Relaxed structures from a DFT study of these cases:
- an N dangling bond (backed by two Si) with added CH3 near the interface of Si4O5N2 on Si(001)
- an N dangling bond (backed by two Si) near the interface of Si4O5N2 on Si(001)

They can include metastable forms and reference structures, such as a clean host or a free molecule. Learned potentials proposed many of the starting structures, and made any amorphous part.

A periodic cell (CH8N22O54Si154), relaxed in r2SCAN:
239
Lattice="11.5491 0 0 0 11.5491 0 -0.5436 -0.5228 28.8671" pbc="T T T"
O 10.905 7.333 0.169
O 0.397 11.346 0.309
O 3.307 11.322 0.335
Si 10.303 11.418 0.508
Si 9.297 3.84 0.574
O 5.132 6.023 0.591
Si 4.95 11.254 0.637
Si 2.195 3.553 0.663
Si 4.564 7.538 0.651
Si 5.193 3.275 0.836
Si 9.464 7.46 1.02
Si 2.267 7.589 1.03
Si 1.848 11.348 1.129
Si 9.56 1.787 1.818
O 5.555 8.07 1.833
Si 5.467 5.236 2.034
Si 1.793 5.521 2.028
Si 9.548 9.586 1.975
Si 5.487 1.454 2.148
Si 1.836 1.823 2.241
Si 9.385 5.517 2.228
Si 5.535 9.658 2.291
Si 1.817 9.423 2.391
Si 7.585 1.715 3.271
Si 11.351 1.854 3.417
Si 7.39 5.6 3.412
Si 11.405 5.554 3.433
Si 7.612 9.649 3.399
Si 3.649 5.555 3.51
Si 11.336 9.453 3.523
Si 3.695 1.719 3.639
Si 3.69 9.56 3.745
Si 7.495 3.647 4.735
Si 7.496 7.602 4.706
Si 7.579 -0.07 4.827
Si 11.353 7.493 4.816
Si 11.36 11.444 4.79
Si 3.697 3.681 4.92
Si 11.376 3.698 4.864
Si 3.696 7.506 4.878
Si 3.64 11.441 5.058
Si 9.404 7.524 6.138
Si 9.474 -0.112 6.198
Si 1.743 3.676 6.24
Si 5.642 3.666 6.218
Si 9.411 3.694 6.165
Si 1.733 7.527 6.19
Si 5.638 7.547 6.186
Si 5.654 11.421 6.227
Si 1.664 11.428 6.258
Si 9.416 5.622 7.542
Si 1.705 9.467 7.537
Si 9.441 9.47 7.51
Si 1.72 1.774 7.616
Si 5.623 1.761 7.597
Si 9.451 1.787 7.573
Si 1.741 5.621 7.58
Si 5.646 5.619 7.554
Si 5.614 9.473 7.553
Si 3.676 1.746 8.923
Si 7.533 1.752 8.945
Si 3.694 5.625 8.916
Si 7.53 5.621 8.95
Si 11.35 5.623 8.928
Si 3.645 9.488 8.871
Si 7.535 9.481 8.908
Si 11.353 9.476 8.905
Si 11.361 1.772 8.961
Si -0.179 -0.17 10.312
Si 3.655 -0.177 10.284
Si 7.521 -0.17 10.318
Si -0.179 3.688 10.297
Si 3.68 3.67 10.262
Si 7.518 3.673 10.277
Si -0.178 7.578 10.273
Si 3.657 7.588 10.253
Si 7.529 7.575 10.277
Si 1.767 3.65 11.637
Si 9.432 3.635 11.619
Si 5.594 3.676 11.628
Si 9.458 7.597 11.627
Si 5.582 7.653 11.604
Si 1.759 -0.181 11.687
Si 5.562 -0.171 11.659
Si 9.451 -0.166 11.682
Si 1.744 7.551 11.653
Si 9.473 5.605 12.842
Si 5.537 5.689 12.841
Si 5.56 1.746 13.012
Si 1.751 5.58 12.962
Si 1.74 1.744 13.06
Si 9.437 1.749 13.055
Si 1.798 9.451 13.08
Si 5.611 9.513 13.107
Si 9.443 9.482 13.074
Si 7.509 5.766 14.044
Si -0.221 5.427 14.245
Si 3.696 5.668 14.3
Si -0.191 1.695 14.441
Si 7.474 1.713 14.381
Si 3.672 1.796 14.432
Si -0.16 9.404 14.398
Si 3.711 9.445 14.525
Si 7.55 9.614 14.513
Si 7.32 3.847 15.284
Si -0.135 7.348 15.528
Si 7.518 7.54 15.592
Si 3.615 3.798 15.726
Si -0.193 -0.254 15.808
Si 3.735 -0.117 15.815
Si -0.274 3.602 15.831
Si 3.732 7.461 15.874
Si 7.616 -0.028 16.056
Si 9.056 3.849 16.75
Si 5.616 4.432 16.8
Si 9.473 7.074 16.773
Si 1.68 6.862 16.921
Si 1.744 0.142 17.019
H 1.722 1.64 17.035
Si 1.706 4.348 17.037
Si 5.776 6.785 16.959
Si 5.578 -0.062 17.314
N 9.258 5.42 17.413
Si 9.672 -0.055 17.477
O 8.295 2.747 17.78
O 1.364 7.833 18.219
O 5.362 10.088 18.213
O 6.029 3.934 18.347
N 5.649 1.321 18.434
N 9.749 7.625 18.413
O 10.228 1.104 18.532
O 2.018 3.639 18.492
O 6.276 6.956 18.521
O 9.462 10.224 18.468
Si 6.894 2.582 18.609
Si 9.671 5.999 18.947
Si 1.84 -0.087 19.353
O 11.103 5.439 19.447
Si 9.376 8.925 19.428
N 3.556 -0.13 19.616
O 3.412 8.641 19.562
Si 4.425 9.915 19.555
Si 1.801 8.351 19.68
Si 4.536 1.295 19.795
N 1.039 1.45 19.932
Si 7.127 7.051 19.902
Si 10.861 1.299 20.034
Si 1.919 2.995 19.981
N 7.79 8.653 20.025
O 7.396 2.307 20.115
N 8.477 5.916 20.144
N 1.18 9.963 20.056
N 3.474 2.499 20.561
O 1.352 7.07 20.661
O 7.552 -0.315 20.819
Si 0.43 5.671 20.796
O 10.366 9.007 20.767
O 5.405 9.686 20.822
O 10.6 -0.028 20.912
O 10.143 2.48 20.893
O 1.283 4.25 20.864
H 6.135 6.827 20.955
Si 7.009 9.731 21.082
Si 7.043 1.174 21.243
Si -0.105 10.174 21.187
N 5.361 1.141 21.35
Si 9.026 5.637 21.748
N 10.769 5.851 22.045
H 2.887 0.511 22.093
Si 3.87 1.597 22.073
O 8.64 4.146 22.24
Si 9.259 2.657 22.266
O 7.994 1.646 22.462
O 8.107 6.677 22.588
O 7.316 9.258 22.615
H 2.206 5.893 22.718
O 0.544 10.364 22.674
H 1.874 4.179 23.069
Si 7.234 7.807 23.336
O 5.641 7.425 23.387
C 2.031 5.16 23.508
O 3.951 2.039 23.643
O 10.187 2.428 23.559
Si 10.981 6.175 23.741
O 10.751 7.777 24.02
H 2.952 5.122 24.085
Si 1.016 10.881 24.169
O 2.52 -0.069 24.382
H 7.088 4.37 24.364
N 0.892 5.531 24.379
O 3.219 8.068 24.371
O 9.684 5.541 24.507
O 0.061 0.542 24.64
Si 4.714 7.518 24.712
Si 3.58 1.05 24.923
Si 10.501 1.668 24.946
N 7.835 7.748 24.94
N 0.879 9.467 25.126
N 7.124 4.948 25.192
Si 8.396 6.087 25.338
Si 10.893 8.753 25.316
O 4.914 0.289 25.443
O 4.62 6.031 25.396
O 9.789 9.922 25.436
O 9.218 0.932 25.612
Si 2.199 8.506 25.585
N 5.38 8.633 25.836
O 11.017 2.791 25.976
Si 1.339 5.59 26.043
Si 7.062 8.84 26.05
N 7.275 10.562 26.032
O 3.022 1.981 26.125
Si 5.747 5.144 26.191
Si 8.905 11.025 26.248
O 1.868 7.098 26.327
O 2.473 4.504 26.463
Si 5.939 -0.068 26.667
O 10.882 7.889 26.679
O 2.969 9.431 26.653
N 5.098 3.675 26.808
Si 3.399 3.299 27.031
N -0.015 5.26 27.043
N 8.857 6.159 26.969
Si 4.453 9.123 27.184
O 6.507 1.307 27.313
Si -0.399 3.61 27.354
O 6.287 6.041 27.442
Si 10.443 6.521 27.438
O 7.451 8.391 27.569
O 9.229 11.013 27.842
Si 6.078 2.755 27.942
N 5.109 10.552 27.898
Si 7.618 6.806 27.971
O 0.718 2.83 28.212
O 4.357 7.904 28.224
O 9.874 3.568 28.309
O 7.419 3.462 28.503
H 1.187 7.322 28.553
N 3.188 2.972 28.741

A periodic cell (CH8N22O54Si154), relaxed in r2SCAN:
239
Lattice="11.5491 0 0 0 11.5491 0 -0.5436 -0.5228 28.8671" pbc="T T T"
O 10.899 7.33 0.174
O 0.391 11.344 0.314
O 3.301 11.319 0.34
Si 10.296 11.415 0.513
Si 9.291 3.838 0.58
O 5.125 6.021 0.597
Si 4.944 11.252 0.643
Si 2.188 3.55 0.668
Si 4.557 7.536 0.657
Si 5.187 3.273 0.842
Si 9.458 7.457 1.025
Si 2.26 7.586 1.036
Si 1.841 11.346 1.135
Si 9.553 1.785 1.823
O 5.55 8.068 1.837
Si 5.46 5.233 2.04
Si 1.786 5.518 2.034
Si 9.542 9.584 1.981
Si 5.481 1.452 2.154
Si 1.829 1.821 2.246
Si 9.378 5.514 2.234
Si 5.528 9.656 2.296
Si 1.81 9.42 2.397
Si 7.578 1.712 3.277
Si 11.345 1.851 3.423
Si 7.383 5.598 3.418
Si 11.398 5.551 3.439
Si 7.606 9.646 3.405
Si 3.642 5.552 3.515
Si 11.33 9.45 3.529
Si 3.688 1.716 3.644
Si 3.684 9.558 3.751
Si 7.488 3.644 4.741
Si 7.489 7.599 4.712
Si 7.572 -0.073 4.832
Si 11.347 7.49 4.822
Si 11.353 11.442 4.795
Si 3.69 3.678 4.925
Si 11.369 3.695 4.869
Si 3.689 7.504 4.883
Si 3.633 11.439 5.063
Si 9.398 7.521 6.144
Si 1.736 3.673 6.245
Si 5.635 3.663 6.223
Si 9.404 3.692 6.171
Si 1.726 7.524 6.195
Si 5.632 7.545 6.192
Si 5.648 11.418 6.233
Si 9.468 11.434 6.203
Si 1.658 11.426 6.263
Si 9.409 5.619 7.548
Si 1.698 9.465 7.543
Si 9.435 9.468 7.516
Si 1.714 1.772 7.621
Si 5.616 1.758 7.602
Si 9.444 1.784 7.579
Si 1.734 5.618 7.586
Si 5.639 5.616 7.559
Si 5.607 9.471 7.558
Si 3.669 1.743 8.929
Si 3.688 5.622 8.922
Si 11.344 5.62 8.933
Si 3.638 9.485 8.876
Si 7.529 9.479 8.914
Si 11.346 9.473 8.91
Si 7.527 1.749 8.951
Si 11.354 1.769 8.967
Si 7.523 5.618 8.955
Si -0.186 -0.173 10.318
Si 3.648 -0.179 10.289
Si 7.514 -0.172 10.324
Si -0.186 3.686 10.303
Si 3.674 3.667 10.267
Si 7.512 3.671 10.282
Si -0.185 7.575 10.278
Si 3.65 7.585 10.258
Si 7.522 7.572 10.282
Si 1.761 3.647 11.643
Si 9.425 3.632 11.624
Si 5.588 3.673 11.634
Si 9.451 7.594 11.633
Si 5.575 7.65 11.61
Si 1.752 -0.184 11.693
Si 5.555 -0.174 11.664
Si 9.444 -0.169 11.688
Si 1.737 7.548 11.659
Si 9.467 5.602 12.847
Si 5.53 5.686 12.846
Si 5.553 1.744 13.018
Si 1.744 5.577 12.967
Si 1.734 1.742 13.065
Si 9.431 1.746 13.061
Si 1.792 9.448 13.086
Si 5.604 9.51 13.113
Si 9.436 9.48 13.079
Si 7.502 5.763 14.049
Si -0.227 5.424 14.251
Si 3.689 5.665 14.305
Si -0.198 1.692 14.446
Si 7.467 1.71 14.386
Si 3.666 1.793 14.437
Si -0.166 9.401 14.403
Si 3.704 9.442 14.53
Si 7.543 9.611 14.518
Si 7.313 3.844 15.29
Si -0.142 7.345 15.534
Si 7.51 7.537 15.597
Si 3.608 3.795 15.731
Si -0.2 -0.257 15.814
Si 3.728 -0.12 15.82
Si -0.281 3.599 15.837
Si 3.725 7.458 15.879
Si 7.609 -0.031 16.061
Si 9.049 3.846 16.755
Si 5.609 4.429 16.806
Si 9.466 7.071 16.779
Si 1.673 6.859 16.927
Si 1.737 0.139 17.024
H 1.715 1.637 17.04
Si 1.699 4.345 17.043
Si 5.769 6.782 16.965
Si 5.571 -0.066 17.319
N 9.251 5.417 17.419
Si 9.665 -0.058 17.483
O 8.288 2.744 17.786
O 1.357 7.829 18.224
O 5.355 10.085 18.219
N 5.642 1.318 18.439
O 6.022 3.931 18.353
N 9.742 7.622 18.418
O 10.222 1.101 18.538
O 2.011 3.635 18.497
O 6.269 6.953 18.526
O 9.455 10.221 18.474
Si 6.887 2.579 18.615
Si 9.664 5.997 18.952
Si 1.833 -0.09 19.359
Si 9.369 8.922 19.433
O 11.096 5.436 19.452
N 3.549 -0.133 19.621
O 3.405 8.638 19.568
Si 4.418 9.912 19.561
Si 1.794 8.348 19.685
Si 4.529 1.292 19.8
N 1.032 1.447 19.937
Si 7.12 7.048 19.907
Si 10.854 1.296 20.039
Si 1.912 2.992 19.986
N 7.783 8.65 20.03
O 7.39 2.304 20.12
N 8.47 5.913 20.15
N 1.173 9.96 20.062
N 3.467 2.496 20.567
O 1.345 7.067 20.667
O 7.546 -0.318 20.825
Si 0.423 5.668 20.801
O 10.359 9.004 20.772
O 5.398 9.683 20.827
O 10.593 -0.031 20.917
O 10.137 2.477 20.898
O 1.276 4.247 20.869
H 6.129 6.824 20.96
Si 7.002 9.728 21.087
Si 7.036 1.171 21.249
Si -0.112 10.171 21.192
N 5.354 1.138 21.355
Si 9.019 5.634 21.753
H 2.881 0.507 22.099
Si 3.863 1.594 22.078
N 10.763 5.847 22.051
O 8.633 4.143 22.245
Si 9.253 2.655 22.272
O 7.988 1.643 22.467
O 8.1 6.674 22.594
O 7.309 9.255 22.621
H 2.197 5.888 22.721
O 0.537 10.362 22.68
H 1.867 4.174 23.078
Si 7.227 7.804 23.342
O 5.635 7.422 23.393
C 2.025 5.156 23.512
O 3.944 2.036 23.648
O 10.18 2.425 23.565
Si 10.975 6.172 23.746
O 10.745 7.775 24.026
H 2.947 5.121 24.088
Si 1.009 10.878 24.174
O 2.513 -0.072 24.387
H 7.082 4.366 24.37
N 0.887 5.529 24.385
O 3.212 8.064 24.377
O 9.678 5.539 24.513
O 0.054 0.54 24.646
Si 4.707 7.514 24.718
Si 3.573 1.047 24.929
N 7.829 7.745 24.946
Si 10.494 1.665 24.952
N 0.872 9.464 25.131
N 7.118 4.946 25.197
Si 8.39 6.085 25.344
Si 10.887 8.751 25.321
O 4.907 0.287 25.448
O 4.614 6.028 25.402
O 9.782 9.92 25.441
O 9.211 0.929 25.617
Si 2.193 8.503 25.59
N 5.373 8.629 25.841
O 11.008 2.789 25.982
Si 1.333 5.588 26.049
N 7.268 10.559 26.037
O 3.015 1.979 26.13
Si 7.055 8.837 26.055
Si 5.74 5.141 26.197
O 1.862 7.096 26.334
Si 8.898 11.022 26.254
O 2.466 4.503 26.471
Si 5.932 -0.071 26.673
O 10.875 7.887 26.685
O 2.962 9.429 26.657
N 5.091 3.672 26.814
Si 3.393 3.297 27.037
N -0.021 5.258 27.048
N 8.851 6.156 26.975
Si 4.447 9.12 27.19
O 6.5 1.304 27.319
Si -0.405 3.608 27.36
O 6.281 6.038 27.448
Si 10.437 6.518 27.444
O 7.444 8.389 27.575
O 9.223 11.01 27.847
Si 6.072 2.752 27.948
N 5.103 10.549 27.903
Si 7.611 6.803 27.976
O 0.712 2.828 28.216
O 4.349 7.901 28.229
O 9.868 3.567 28.317
O 7.414 3.459 28.507
H 1.18 7.317 28.559
N 3.182 2.969 28.747

A periodic cell (CH8N22O54Si154), relaxed in r2SCAN:
239
Lattice="11.5491 0 0 0 11.5491 0 -0.5436 -0.5228 28.8671" pbc="T T T"
O 10.91 7.306 0.188
O 0.403 11.345 0.306
O 3.313 11.319 0.327
Si 10.308 11.407 0.502
Si 9.302 3.84 0.592
O 5.154 6.017 0.595
Si 4.956 11.246 0.63
Si 2.209 3.547 0.654
Si 4.577 7.529 0.654
Si 5.216 3.274 0.837
Si 9.461 7.447 1.02
Si 2.278 7.582 1.02
Si 1.855 11.345 1.124
Si 9.565 1.78 1.816
O 5.565 8.068 1.834
Si 5.477 5.232 2.042
Si 1.796 5.517 2.02
Si 9.552 9.579 1.971
Si 5.497 1.448 2.143
Si 1.843 1.821 2.234
Si 9.374 5.515 2.244
Si 5.539 9.657 2.289
Si 1.823 9.417 2.382
Si 7.591 1.714 3.272
Si 11.359 1.854 3.413
Si 7.388 5.604 3.429
Si 11.408 5.555 3.429
Si 7.618 9.652 3.399
Si 3.651 5.555 3.506
Si 11.343 9.451 3.517
Si 3.703 1.72 3.632
Si 3.693 9.56 3.741
Si 7.499 3.645 4.74
Si 7.5 7.609 4.713
Si 7.586 -0.069 4.828
Si 11.36 7.494 4.814
Si 11.368 11.444 4.785
Si 3.703 3.682 4.917
Si 11.382 3.699 4.86
Si 3.702 7.508 4.876
Si 3.646 11.444 5.053
Si 9.412 7.53 6.139
Si 9.483 -0.108 6.196
Si 1.749 3.68 6.238
Si 5.646 3.669 6.22
Si 9.419 3.698 6.165
Si 1.739 7.532 6.189
Si 5.642 7.555 6.189
Si 5.66 11.426 6.226
Si 1.672 11.433 6.255
Si 9.424 5.628 7.542
Si 1.713 9.474 7.536
Si 9.451 9.477 7.511
Si 1.728 1.78 7.614
Si 5.629 1.766 7.598
Si 9.46 1.792 7.573
Si 1.749 5.626 7.579
Si 5.652 5.625 7.555
Si 5.62 9.481 7.555
Si 3.683 1.754 8.924
Si 7.541 1.76 8.945
Si 3.702 5.634 8.917
Si 7.538 5.631 8.95
Si 11.359 5.632 8.927
Si 3.652 9.498 8.872
Si 7.544 9.491 8.908
Si 11.362 9.486 8.905
Si 11.37 1.781 8.961
Si -0.169 -0.16 10.313
Si 3.663 -0.166 10.285
Si 7.53 -0.159 10.319
Si -0.169 3.698 10.296
Si 3.689 3.679 10.262
Si 7.527 3.683 10.277
Si -0.168 7.588 10.273
Si 3.665 7.599 10.254
Si 7.538 7.585 10.277
Si 9.442 3.648 11.619
Si 1.776 3.663 11.638
Si 5.603 3.689 11.629
Si 9.468 7.61 11.628
Si 5.591 7.667 11.605
Si 1.768 -0.168 11.689
Si 5.571 -0.157 11.66
Si 9.461 -0.153 11.683
Si 1.753 7.565 11.655
Si 9.486 5.619 12.842
Si 5.546 5.704 12.842
Si 5.571 1.761 13.014
Si 1.762 5.594 12.963
Si 1.751 1.759 13.061
Si 9.449 1.764 13.055
Si 1.809 9.466 13.082
Si 5.622 9.528 13.11
Si 9.454 9.497 13.075
Si 7.521 5.782 14.042
Si -0.208 5.446 14.247
Si 3.706 5.686 14.302
Si -0.18 1.712 14.442
Si 7.486 1.731 14.382
Si 3.682 1.813 14.433
Si -0.148 9.424 14.401
Si 3.721 9.463 14.528
Si 7.562 9.631 14.514
Si 7.335 3.866 15.286
Si -0.12 7.369 15.53
Si 7.531 7.556 15.59
Si 3.627 3.816 15.728
Si -0.182 -0.234 15.813
Si 3.744 -0.098 15.817
Si -0.259 3.62 15.831
Si 3.743 7.479 15.877
Si 7.63 -0.008 16.057
Si 9.073 3.871 16.749
Si 5.63 4.45 16.802
Si 9.488 7.096 16.773
Si 1.691 6.886 16.93
Si 1.753 0.171 17.023
H 1.732 1.668 17.03
Si 1.719 4.372 17.039
Si 5.789 6.803 16.957
Si 5.59 -0.041 17.311
N 9.284 5.441 17.413
Si 9.686 -0.029 17.485
O 8.313 2.768 17.779
O 1.373 7.852 18.231
O 5.375 10.112 18.214
O 6.047 3.954 18.349
N 5.662 1.345 18.427
N 9.765 7.65 18.412
O 10.247 1.132 18.539
O 2.033 3.663 18.494
O 6.295 6.973 18.516
O 9.471 10.25 18.475
Si 6.911 2.601 18.606
Si 9.698 6.022 18.946
Si 1.851 -0.051 19.36
O 11.134 5.474 19.45
Si 9.386 8.947 19.429
N 3.567 -0.102 19.612
O 3.421 8.671 19.56
Si 4.436 9.941 19.554
Si 1.811 8.384 19.688
Si 4.55 1.32 19.789
N 1.055 1.493 19.946
Si 7.145 7.061 19.898
Si 10.877 1.333 20.041
Si 1.947 3.038 19.99
N 7.802 8.665 20.026
O 7.417 2.314 20.108
N 8.499 5.93 20.137
N 1.192 9.998 20.063
N 3.499 2.527 20.563
O 1.36 7.12 20.684
O 7.568 -0.306 20.815
Si 0.457 5.715 20.802
O 10.375 9.034 20.77
O 5.414 9.706 20.82
O 10.611 0.003 20.913
O 10.161 2.508 20.913
O 1.354 4.324 20.868
H 6.151 6.83 20.947
Si 7.018 9.743 21.082
Si 7.054 1.181 21.235
Si -0.098 10.203 21.189
N 5.375 1.151 21.34
Si 9.038 5.649 21.743
N 10.783 5.843 22.047
H 2.896 0.538 22.089
Si 3.891 1.613 22.071
O 8.626 4.161 22.229
Si 9.249 2.675 22.271
O 7.995 1.654 22.46
O 8.125 6.706 22.565
O 7.319 9.272 22.617
O 0.536 10.393 22.684
H 0.715 3.723 23.019
H 2.369 4.283 23.3
Si 7.244 7.815 23.329
O 5.656 7.42 23.376
O 3.99 2.039 23.644
O 10.152 2.451 23.583
C 1.398 4.109 23.765
Si 11.007 6.111 23.75
O 10.877 7.698 24.117
Si 1.008 10.915 24.175
H 7.091 4.376 24.349
O 3.238 8.092 24.339
O 2.518 -0.042 24.376
N 0.879 5.364 24.366
H 1.518 3.338 24.524
O 9.655 5.52 24.461
O 0.062 0.585 24.648
Si 4.717 7.508 24.693
Si 3.596 1.056 24.921
N 7.851 7.747 24.93
Si 10.476 1.684 24.963
N 0.887 9.508 25.137
N 7.122 4.952 25.178
Si 8.402 6.082 25.327
O 4.916 0.278 25.445
O 4.608 6.022 25.376
Si 10.927 8.75 25.36
O 9.799 9.907 25.419
Si 2.209 8.526 25.54
O 9.208 0.917 25.614
N 5.388 8.613 25.828
O 10.963 2.812 26.003
Si 1.356 5.573 26.016
Si 7.069 8.827 26.043
N 7.279 10.549 26.026
O 3.036 1.993 26.12
Si 5.744 5.145 26.173
O 1.797 7.11 26.215
Si 8.91 11.004 26.242
O 2.501 4.524 26.484
O 2.977 9.399 26.649
Si 5.944 -0.082 26.666
N 5.114 3.673 26.806
O 10.882 7.939 26.755
Si 3.419 3.304 27.037
N 8.881 6.158 26.955
N 0.014 5.273 27.058
Si 4.464 9.101 27.178
O 6.507 1.295 27.314
Si -0.39 3.631 27.378
O 6.299 6.038 27.423
Si 10.463 6.529 27.453
O 7.462 8.382 27.562
O 9.239 10.991 27.834
Si 6.098 2.752 27.936
N 5.115 10.533 27.892
Si 7.632 6.796 27.957
O 0.747 2.828 28.189
O 4.367 7.883 28.219
O 9.921 3.609 28.382
O 7.456 3.446 28.472
H 1.215 7.311 28.533
N 3.21 2.968 28.744

A periodic cell (CH8N22O54Si154), relaxed in HSE06:
239
Lattice="11.5491 0 0 0 11.5491 0 -0.5436 -0.5228 28.8671" pbc="T T T"
O 10.911 7.325 0.163
O 0.396 11.354 0.333
O 3.306 11.323 0.354
Si 10.304 11.422 0.528
Si 9.303 3.834 0.577
O 5.138 6.036 0.612
Si 4.947 11.257 0.645
Si 2.198 3.565 0.672
Si 4.568 7.547 0.676
Si 5.182 3.289 0.839
Si 9.474 7.461 1.013
Si 2.272 7.59 1.056
Si 1.849 11.354 1.145
Si 9.568 1.792 1.835
O 5.558 8.079 1.855
Si 5.466 5.243 2.048
Si 9.557 9.585 1.985
Si 5.485 1.464 2.149
Si 1.803 5.524 2.051
Si 1.845 1.832 2.249
Si 9.392 5.519 2.227
Si 5.537 9.667 2.304
Si 1.819 9.429 2.406
Si 7.586 1.72 3.275
Si 11.36 1.861 3.428
Si 7.398 5.602 3.417
Si 11.408 5.557 3.442
Si 7.619 9.653 3.405
Si 3.655 5.562 3.527
Si 11.339 9.457 3.536
Si 3.702 1.725 3.647
Si 3.693 9.568 3.757
Si 7.5 3.649 4.74
Si 7.502 7.606 4.709
Si 7.585 -0.065 4.83
Si 11.358 7.496 4.824
Si 11.365 11.451 4.796
Si 3.704 3.686 4.93
Si 11.38 3.704 4.873
Si 3.701 7.514 4.888
Si 3.645 11.45 5.067
Si 9.408 7.529 6.143
Si 9.479 -0.105 6.201
Si 1.749 3.683 6.246
Si 5.65 3.671 6.224
Si 9.415 3.699 6.17
Si 1.737 7.532 6.196
Si 5.646 7.553 6.191
Si 5.662 11.426 6.23
Si 1.668 -0.114 6.263
Si 9.42 5.627 7.545
Si 1.71 9.474 7.539
Si 9.447 9.477 7.511
Si 1.725 1.78 7.619
Si 5.63 1.766 7.6
Si 9.456 1.792 7.577
Si 1.746 5.627 7.585
Si 5.651 5.625 7.557
Si 5.621 9.48 7.555
Si 3.681 1.751 8.923
Si 7.54 1.756 8.947
Si 3.7 5.632 8.918
Si 11.355 5.63 8.928
Si 3.65 9.494 8.87
Si 7.542 9.488 8.909
Si 11.358 9.484 8.904
Si 11.365 1.778 8.963
Si 7.536 5.628 8.951
Si -0.174 -0.164 10.312
Si 3.66 -0.171 10.283
Si 7.527 -0.164 10.319
Si -0.173 3.695 10.296
Si 3.686 3.675 10.259
Si 7.524 3.679 10.274
Si -0.173 7.586 10.27
Si 3.661 7.596 10.251
Si 7.535 7.582 10.276
Si 9.438 3.642 11.615
Si 1.773 3.657 11.633
Si 5.6 3.68 11.623
Si 1.748 7.559 11.649
Si 9.463 7.606 11.624
Si 5.586 7.661 11.6
Si 1.764 -0.175 11.685
Si 5.567 -0.166 11.656
Si 9.457 -0.159 11.681
Si 9.481 5.614 12.834
Si 5.541 5.694 12.829
Si 5.566 1.753 13.007
Si 9.443 1.758 13.05
Si 1.757 5.588 12.955
Si 1.746 1.753 13.054
Si 1.802 9.458 13.077
Si 5.617 9.519 13.104
Si 9.447 9.49 13.071
Si 7.514 5.772 14.028
Si -0.214 5.436 14.238
Si 3.704 5.673 14.288
Si -0.186 1.706 14.433
Si 7.48 1.719 14.373
Si 3.678 1.803 14.423
Si -0.155 9.412 14.395
Si 3.716 9.449 14.518
Si 7.554 9.621 14.509
Si 7.328 3.857 15.271
Si -0.128 7.354 15.524
Si 7.525 7.54 15.576
Si 3.621 3.806 15.712
Si -0.19 -0.241 15.799
Si 3.736 -0.11 15.803
Si -0.27 3.615 15.82
Si 3.744 7.46 15.859
Si 7.616 -0.019 16.049
Si 9.058 3.858 16.741
Si 5.622 4.439 16.783
Si 9.476 7.071 16.764
Si 5.788 6.788 16.948
Si 1.694 6.862 16.905
Si 1.747 0.166 17.003
H 1.726 1.664 17
Si 1.713 4.354 17.023
Si 5.573 -0.05 17.306
N 9.266 5.424 17.413
Si 9.675 -0.044 17.468
O 8.289 2.749 17.757
O 1.396 7.826 18.209
O 5.358 10.105 18.204
O 6.029 3.934 18.325
N 5.643 1.333 18.419
N 9.739 7.633 18.398
O 9.464 10.228 18.445
O 10.228 1.105 18.531
O 2.017 3.651 18.481
O 6.292 6.966 18.506
Si 6.892 2.586 18.591
Si 9.671 6.014 18.944
Si 1.844 -0.072 19.338
Si 9.38 8.937 19.412
O 11.1 5.462 19.45
Si 4.428 9.933 19.548
N 3.557 -0.115 19.602
O 3.422 8.656 19.562
Si 1.815 8.358 19.667
Si 4.534 1.31 19.781
N 1.041 1.462 19.916
Si 7.136 7.07 19.891
Si 10.867 1.301 20.028
Si 1.918 3.008 19.968
N 7.797 8.672 20.017
N 1.192 9.971 20.035
O 7.398 2.306 20.092
N 8.481 5.938 20.144
N 3.47 2.506 20.552
O 1.359 7.084 20.652
O 10.38 9.018 20.74
O 7.553 -0.304 20.833
Si 0.434 5.689 20.793
O 5.41 9.705 20.809
O 10.621 -0.027 20.902
O 10.149 2.467 20.902
O 1.283 4.265 20.85
H 6.137 6.852 20.941
Si 7.011 9.742 21.078
Si 7.04 1.188 21.23
Si -0.088 10.175 21.17
N 5.36 1.159 21.33
Si 9.031 5.653 21.745
N 10.773 5.875 22.043
H 2.893 0.509 22.079
Si 3.869 1.6 22.06
O 8.661 4.157 22.225
Si 9.259 2.662 22.267
O 7.98 1.672 22.45
O 8.097 6.678 22.588
O 7.309 9.255 22.607
H 2.189 5.937 22.72
O 0.559 10.357 22.66
H 1.872 4.217 23.045
Si 7.225 7.81 23.332
O 5.634 7.434 23.39
C 2.019 5.191 23.499
O 3.958 2.034 23.63
O 10.163 2.423 23.573
Si 10.978 6.188 23.741
O 10.75 7.785 24.035
H 2.945 5.15 24.068
Si 1.017 10.879 24.156
O 2.512 -0.053 24.373
H 7.09 4.373 24.371
N 0.888 5.537 24.373
O 3.224 8.07 24.382
O 9.678 5.555 24.495
O 0.047 0.53 24.616
Si 4.717 7.521 24.721
Si 3.583 1.054 24.914
Si 10.497 1.657 24.95
N 7.824 7.755 24.937
N 0.884 9.469 25.122
N 7.128 4.956 25.193
Si 8.394 6.1 25.331
Si 10.9 8.756 25.329
O 4.906 0.28 25.441
O 4.632 6.035 25.401
O 9.788 9.913 25.472
O 9.225 0.92 25.629
Si 2.2 8.502 25.59
N 5.376 8.635 25.848
O 11.028 2.767 25.985
Si 1.335 5.586 26.036
N 7.272 10.565 26.047
O 3.041 1.992 26.116
Si 7.058 8.844 26.054
Si 5.756 5.15 26.196
O 1.864 7.093 26.323
Si 8.903 11.021 26.274
O 2.469 4.503 26.455
Si 5.926 -0.07 26.67
O 10.902 7.886 26.686
O 2.965 9.417 26.665
N 5.102 3.686 26.817
Si 3.403 3.308 27.028
N -0.019 5.251 27.033
N 8.864 6.174 26.958
Si 4.45 9.121 27.198
O 6.48 1.309 27.315
Si -0.403 3.603 27.354
O 6.301 6.04 27.449
Si 10.45 6.519 27.434
O 7.453 8.393 27.568
N 5.1 10.553 27.904
O 9.224 11.015 27.866
Si 6.069 2.756 27.95
Si 7.629 6.812 27.964
O 0.705 2.845 28.237
O 9.859 3.561 28.294
O 4.357 7.915 28.25
O 7.412 3.439 28.528
H 1.199 7.301 28.573
N 3.184 2.986 28.738
